Simulation summary

[r²SCAN+rVV10] a-SiO2 with a free-OH surface coverage of 1.4 groups/nm², etch step (*O)3Si(OH) + HF(g) + H2O(g) → (*O)2SiF(OH) + *OH + H2O(g) (HF breaking the Si-O back bond, with H2O as the proton's relay), at the Si that starts bonded to O at 1.62, O at 1.63, O at 1.65 and O at 1.66 Å, whose 1.66 Å bond breaks, 1.45 nm² cell (remark: one patch of a glass that a learned potential made; one site of one small amorphous model; other bonds change too; the surface is metastable, as it has a lower form): computed band gap E_g of the thin slab after reaction (surface states included, any gas-phase product removed) = 5.73 eV
[RPBE//rev-vdW-DF2] the reaction CH2CH* → CH2C* + H* on Al/Sc-terminated Al3Sc(111) (remark: not checked against measurements): reaction energy E_rxn, non-interacting separate adsorbates = -0.15 eV
[RPBE//rev-vdW-DF2] the reaction CH3CH2CHC* → CH3CHCHC* + H* on Si-terminated tetragonal WSi2(112) (remark: not checked against measurements): reaction energy E_rxn, non-interacting separate adsorbates = -0.69 eV
[PBEsol ΔSCF on r²SCAN+rVV10 geometries] bare NiAl (110) substrate, N atom (bonded to 2 C and Zr, and to Al of the surface; one of 2 alike) of intact adsorbed Zr(NMe2)4, coverage 1.08 per nm² (remark: not checked against measurements): shift in nitrogen 1s binding energy from that of nitrogen bonded to 2 C and Zr in gaseous tetrakis(dimethylamino)zirconium, after addition of the adsorbate-free surface's work function = 0.07 eV
[r²SCAN+rVV10] pristine Ru(0001), reaction [CH3O3S]* + Hf(NMe2)4 → NMe2* + [CH3O3S]Hf(NMe2)3* (Hf(NMe2)4 = tetrakis(dimethylamido)hafnium) at a full inhibitor layer of methanesulfonic acid (bound by MeSO3H → CH3SO3* + ½ H2; 5.7 per nm²), less one molecule per cell,, 1.57 nm² cell (remark: not checked against measurements): transition-state energy relative to the separated reactants = 0.88 eV, E_a from the adsorbed state = 2.26 eV
[DFT-HSE06] beta-Si3N4 (P63/m), Si on N's site next to a vacancy of N, charge -3, spin 1/2, on the N site with 3 Si at a mean 1.74 Å and the N site with 3 Si at a mean 1.74 Å, about C1 symmetry, nucleus: N with 3 Si at 1.71 to 1.86 Å, 1.86 Å from the atom with the most spin: isotropic ¹⁴N hfcc = 51.8 MHz, nitrogen-14 anisotropic hyperfine parameter (A∥ − a)/2 = 2.40 MHz, ¹⁴N quadrupole coupling constant e²qQ/h = -2.18 MHz, quadrupolar asymmetry parameter η_Q = 0.23, integrated spin magnetization in the atom's Voronoi volume = 0.072 electrons, s-projected spin magnetization within the atom's PAW sphere = 0.016 electrons
[HSE06-D3(BJ)//r²SCAN+rVV10] HfF4(100) surface, reaction Hf* + 4 F* + Hacnac(g) → Hf vacancy + HfF3(acnac)(g) + HF(g) (acnac = 4-iminopent-2-en-2-olate) at a top Hf atom (originally bonded to 6 F), 1.52 nm² cell (remark: r2SCAN+rVV10 missed its lab check on which materials etch): overall ΔE per removed atom = 2.97 eV
[DFT-r2SCAN] substitutional Cl at the O site in amorphous InGaZnO4 quenched at 270 K/ps, charge +1, as a chloride ion, with Cl bonded to Ga at 2.28 Å, In at 2.50 Å, Zn at 2.52 Å, Zn at 2.58 Å (remark: a learned potential made the glass): highest harmonic LVM wavenumber of the defect in a rigid host = 348 cm^-1, q_Bader of that Cl = -0.66 e
[r²SCAN-D4/SMD//B3LYP-D4] aqueous reaction in which the HO2⁻ anion oxidizes the indium–arsenic bond of the InAs model cluster In(OH)2(H2O)-AsH2, 3 further explicit waters, etchant at 1 mol/L, an alternative to the lowest path found, multistep oxidation (remark: this method missed its lab check; the metal has fewer neighbors than in many solids, so may react far more easily than its film; the metal may hold too few waters; ωB97M-V's barriers on metals are below measured ones): overall free-energy barrier ΔG‡ (25 °C, largest climb from the reactants or any earlier minimum) = 69.8 kJ mol⁻¹
[r²SCAN+rVV10] Mg-substituted polar orthorhombic ZrO2 with Mg on 3.12% of cation sites and 1.56% of the O sites vacant to compensate it, clamped to the polar phase's (111) plane at -1% biaxial strain, in its own lowest orientation, one quasi-random Zr31MgO63 cell (remark: not checked against measurements): pseudocubic lattice parameter, shortest axis = 5.047 Å, b_pc (a_pc ≤ b_pc ≤ c_pc) = 5.075 Å, largest of the three pseudocubic cell lengths = 5.240 Å
[DFT-PBEsol] moly disilicide (I4/mmm, No. 139), random substitution of molybdenum by silicon, 3.2 per 100 lattice sites, or 10% of the Mo sites: DOS at E_F = 0.24 states/(eV atom)
[DFT-HSE06] quartz-type germanium(IV) oxide, B_Ge, with the pure elements as reservoirs (remark: not checked against measurements): formation energy ΔE_f with the Fermi level at the center of the bandgap = 0.12 eV, most stable charge state with the Fermi level at midgap = -1 e, ΔE_f(q = +1) with the Fermi energy at the VBM = 0.11 eV, ΔE_f(q = 0) with the Fermi energy at the VBM = 0.91 eV, ΔE_f(q = -1) with the Fermi energy at the VBM = 3.04 eV
[DFT-r2SCAN] Mn-doped Σ5 (310)[001] symmetric tilt grain boundary of bcc Mo, one solute atom per 0.78 nm² (remark: only its sign was checked against measurements): Rice-Wang ΔW_sep per solute, most favorable free-surface site on either side of the fracture (< 0 embrittling) = -1.00 eV, segregation-induced change in ideal work of fracture per unit area, solute at its most stable site on either fracture surface = -0.20 J m-2
[r²SCAN with HSE06 band edges] tungstia (P21/c, No. 14), H_i, in the growth that favours it most, with chemical potentials relative to the elements of -0.71 eV for H (remark: a lower state may be missing; not checked against measurements): ΔE_f(q = +1) with the Fermi energy at the VBM = -2.50 eV, formation energy ΔE_f with the Fermi level at the center of the bandgap = -0.95 eV
[DFT-PBEsol] A15 Nb3Si (Pm-3n), r2SCAN structure (remark: the lattice has imaginary phonons at 295 K in one or more functionals): ρλ at constant λ = 9.20 ×10⁻¹⁶ Ω m²
[DFT-HSE06] lead zirconate titanate 50/50 (R3m, No. 160), Ru_Pb, on the 3a site with 9 O neighbours at a mean 2.77 Å (remark: this charge state isn't settled): nearest-neighbour Ru–O distance, charge state +5 = 1.60 Å, Ru off-site displacement, q = +5 = 0.97 Å, nearest-neighbour Ru–O distance, charge state +4 = 1.60 Å, Ru off-site displacement, q = +4 = 0.98 Å, nearest-neighbour Ru–O distance, charge state +1 = 1.94 Å, Ru off-site displacement, q = +1 = 1.31 Å
[r²SCAN+rVV10] tetragonal (P4mm) KNbO3(001) sandwiched between short-circuited Rh(001) electrodes, 17 cation planes thick, ending in KO, fcc Rh strained to fit the film, abrupt single-domain model (remark: this method missed its lab check; a band edge is near the Fermi level in r2SCAN+rVV10, so carriers may spill into the film; includes any change in the interface's bonding): Δφ_Bn on switching P from pointing toward the electrode to pointing away from it = 0.65 eV, thick-film-scaled change in the interfacial barrier E_C − E_F on ferroelectric switching (P away from minus toward the electrode) = 0.80 eV, effective interfacial screening length = 0.093 Å
[HSE06 ΔSCF on r²SCAN+rVV10 geometries] clean rutile TiO2(110) surface, N atom (in C6H18HfN3; bonded to 2 C and Hf, and to Ti of the surface) of the adsorbed product of the step Hf(NMe2)4 → Hf(NMe2)3* + NMe2*, coverage 0.87 per nm² (remark: its lab check passed, but had no case like this; the product may have lower forms): N 1s XPS binding energy referred to the vacuum level of the surface before adsorption and calibrated to a single measured peak = 404.04 eV
[DFT-r2SCAN] Lu-substituted polar orthorhombic Hf0.5Zr0.5O2 with Lu on 12.5% of cation sites and 3.12% of the O sites vacant to compensate it, stress-free, one quasi-random Hf14Zr14Lu4O62 cell, uniform polarization reversal with the polar and spacer layers swapping roles (remark: the same calculation in r2SCAN+rVV10 missed its lab check; real films switch at far lower fields): intrinsic coercive field from the maximum slope of the switching path, forward = 6.3 MV/cm, ideal coercive field from the steepest point of the switching energy profile, backward = 2.3 MV/cm
[DFT-r2SCAN] a-InGaZnO (In:Ga:Zn = 2:3:1), O atom (bonded to 2 In, 1 Ga and 1 Zn; 3.13 Å from the defect) at an O vacancy (charge 0; the missing O was bonded to 1 In and 2 Ga; nearest metals Ga at 1.4 Å, Ga at 1.7 Å, In at 2.3 Å, Ga at 3.5 Å and Zn at 3.6 Å) (remark: such values missed their lab check; a learned potential made the glass): oxygen-17 quadrupolar coupling C_Q = 2.73 MHz, η_Q = 0.24
[r²SCAN with spin–orbit coupling] cuprostibite (dicopper antimonide) (remark: not checked against measurements): G/A (ballistic) across (001) = 0.540 ×10¹⁵ S/m², G/A (ballistic) across (100) = 0.671 ×10¹⁵ S/m², G/A (ballistic) across (110) = 0.658 ×10¹⁵ S/m², G/A (ballistic) across (101) = 0.629 ×10¹⁵ S/m², G/A (ballistic) across (111) = 0.635 ×10¹⁵ S/m², average Sharvin conductance per unit area over all plane orientations = 0.623 ×10¹⁵ S/m²
[r²SCAN molecular dynamics] clean (-111) surface of monoclinic HfO2, one impact of a neutral 25 eV Ar atom, incident along the normal, aimed at a point 0.1 Å from the highest atom, which is O, on a line that passes 0.10 Å from O at the top and 1.82 Å from Hf 0.9 Å below the top, slab at 0 K, at the moment of the greatest force on the projectile (remark: one trajectory, not a mean): projectile force F_proj = 26.4 eV/Å, distance between the projectile and the nearest O atom = 1.58 Å, projectile depth d below the host's uppermost atom (d < 0 above it) = -1.26 Å, E_k(projectile) = 10.62 eV
[CCSD(T)//PBE0-D3(BJ)] gas-phase reaction Cd(NEt2)2 → Cd(NEt2) + NEt2 (remark: not checked against measurements; a large T1 diagnostic; the program warned about an electronic state): bond-breaking enthalpy at 298 K = 257.0 kJ mol⁻¹
[harmonic transition-state theory on rev-vdW-DF2] the reaction cyclo[CH(SiH2)CHCHCHCH]* → cyclo[CH(SiH)CHCHCHCH]* + H* on Ni/Si-terminated NiSi(111) (remark: this method missed its lab check on barriers; the surface itself rearranges; a lower path, on which other bonds change too, may exist): log10(k_f/s⁻¹) at 200 °C = 8.4, log10(k_f/s⁻¹) at 300 °C = 9.2, log10(k_f/s⁻¹) at 400 °C = 9.7, log10 of the reverse rate constant in s⁻¹ at 300 °C, per site at unit coverages = 6.7